DFT results

NbS2Cl2 bilayer by r2SCAN+rVV10 (remark: this method failed a lab check: work of separation) => ideal work of separation 0.230 J/m²